Calculated properties

monoclinic NiPdSi₂(001) surface [P2₁/m], slab thickness = 11.7 Å by r2SCAN meta-GGA -> average DOS within approximately ±0.2 eV of the Fermi level 0.378 states/eV per atom
orthorhombic Hf₂CSi(100) surface [Imm2], slab thickness = 9.3 Å by r2SCAN meta-GGA -> average DOS within approximately ±0.2 eV of the Fermi level 0.676 states/eV per atom
trigonal Al₂Ti₄CN(101̄0) surface [P3̄m1], slab thickness = 7.8 Å by DFT (PBEsol) -> average DOS within approximately ±0.2 eV of the Fermi level 0.727 states/eV per atom
CuBiOTe [P4/nmm], (100) surface, 6.0 Å film by r2SCAN meta-GGA (remark: doubtful) -> average DOS within approximately ±0.2 eV of the Fermi level 0.146 states/eV per atom
tetragonal AuHf₂(001) surface [I4/mmm], slab thickness = 11.7 Å by DFT (PBE) -> average DOS within approximately ±0.2 eV of the Fermi level 1.480 states/eV per atom
cubic PdSi (palladium monosilicide) [P2₁3], (001) slab, slab thickness = 4.9 Å by optB88-vdW (remark: doubtful) -> average DOS within approximately ±0.2 eV of the Fermi level 0.245 states/eV per atom
CdSnAs2 [R-3m] by r2SCAN meta-GGA -> average DOS within approximately ±0.2 eV of the Fermi level 0.549 states/eV per atom, mean Fermi speed 7.186 10⁵ m/s
Ru2ZnGe [P4/mmm], (110) surface, 8.4 Å film by r2SCAN+rVV10 -> average DOS within approximately ±0.2 eV of the Fermi level 1.183 states/eV per atom
trigonal Co₂Fe(0001) surface [P3̄m1], slab thickness = 18.5 Å by PW91 -> average DOS within approximately ±0.2 eV of the Fermi level 1.191 states/eV per atom, spin polarization near the Fermi level -69.96 %, largest local spin magnetic moment μ_spin 2.521 μ_B
beta-Sn [I41/amd], (110) surface, 4.2 Å film by WC (remark: doubtful) -> average DOS within approximately ±0.2 eV of the Fermi level 0.571 states/eV per atom
orthorhombic SnWTe₄(110) surface [Imma], slab thickness = 8.4 Å by r2SCAN meta-GGA -> average DOS within approximately ±0.2 eV of the Fermi level 0.456 states/eV per atom
Au3Ag2, (001) film, about 7 Å thick ({110} on the underlying cubic axes) by AM05 -> average DOS within approximately ±0.2 eV of the Fermi level 0.273 states/eV per atom
orthorhombic SnGe [Pmma] by PBE+D3(BJ) (remark: doubtful) -> average DOS within approximately ±0.2 eV of the Fermi level 0.096 states/eV per atom
orthorhombic MoW [Cmmm] by DFT (PBEsol) -> average DOS within approximately ±0.2 eV of the Fermi level 0.540 states/eV per atom, mean Fermi speed 7.582 10⁵ m/s
orthorhombic TiZrSi₄(110) surface [F222], slab thickness = 4.3 Å by DFT (PBEsol) -> average DOS within approximately ±0.2 eV of the Fermi level 0.444 states/eV per atom
Hf2TiMoC4 [C2/m], (010) surface, 4.7 Å film by DFT (PBE) -> average DOS within approximately ±0.2 eV of the Fermi level 0.519 states/eV per atom
MoReS4 [Pm], sheet, 4 layers by DFT-LDA -> average DOS within approximately ±0.2 eV of the Fermi level 0.467 states/eV per atom
B1 zirconium nitride by DFT (PBEsol) -> average DOS within approximately ±0.2 eV of the Fermi level 0.325 states/eV per atom, mean Fermi speed 10.39 10⁵ m/s
tetragonal NiCoSrAs₂(100) surface [I4̄m2], slab thickness = 8.1 Å by DFT (PBE) -> average DOS within approximately ±0.2 eV of the Fermi level 0.609 states/eV per atom, spin polarization near the Fermi level 7.19 %
tetragonal CoFeCeP₂(100) surface [I4̄m2], slab thickness = 7.5 Å by DFT (PBEsol) (remark: doubtful) -> average DOS within approximately ±0.2 eV of the Fermi level 1.316 states/eV per atom
tetragonal GaSb (gallium antimonide) [I4̄m2], (100) slab, slab thickness = 8.2 Å by r2SCAN+D3(BJ) -> average DOS within approximately ±0.2 eV of the Fermi level 0.387 states/eV per atom
NbAl₃ (niobium trialuminide), (100) surface slab, roughly 8 angstroms thick by DFT (PBE) -> average DOS within approximately ±0.2 eV of the Fermi level 0.605 states/eV per atom
monoclinic HfZrSi₂(010) surface [P2₁/m], slab thickness = 3.8 Å by DFT (PBEsol) -> average DOS within approximately ±0.2 eV of the Fermi level 0.629 states/eV per atom
orthorhombic W₃Ta₂(010) surface [Fmmm], slab thickness = 6.8 Å by DFT (PBEsol) -> average DOS within approximately ±0.2 eV of the Fermi level 0.958 states/eV per atom
Heusler Co₂FeGe by DFT (PBEsol) (remark: doubtful) -> average DOS within approximately ±0.2 eV of the Fermi level 0.782 states/eV per atom, spin polarization near the Fermi level -49.78 %
monoclinic PdTa₂Se₆ [C2/m], freestanding sheet, layer count 1 by optB88-vdW -> average DOS within approximately ±0.2 eV of the Fermi level 0.130 states/eV per atom
hexagonal CoW(112̄0) surface [P6̄m2], slab thickness = 5.4 Å by RPBE -> average DOS within approximately ±0.2 eV of the Fermi level 1.090 states/eV per atom, spin polarization near the Fermi level -4.62 %, largest local spin magnetic moment μ_spin 0.841 μ_B
SnO₂ (tin dioxide), (100) surface slab, approx. thickness 7 Å, Se instead of the outermost O by DFT (PBEsol) -> average DOS within approximately ±0.2 eV of the Fermi level 0.190 states/eV per atom
L12 La3In [Pm-3m] by DFT (PBEsol) -> average DOS within approximately ±0.2 eV of the Fermi level 1.374 states/eV per atom, mean Fermi speed 2.884 10⁵ m/s
delta-WN [P-6m2] by PBE+rVV10L -> average DOS within approximately ±0.2 eV of the Fermi level 0.502 states/eV per atom, mean Fermi speed 7.191 10⁵ m/s
tetragonal Pd₂LaSb₂(100) surface [P4/nmm], slab thickness = 7.0 Å by r2SCAN meta-GGA (remark: doubtful: the average over energy may be far from the value at the Fermi level itself, and can even change the other way) -> average DOS within approximately ±0.2 eV of the Fermi level 0.515 states/eV per atom
Nb2RuPt [P4/mmm], (110) surface, 4.0 Å film by DFT-LDA (remark: doubtful) -> average DOS within approximately ±0.2 eV of the Fermi level 1.083 states/eV per atom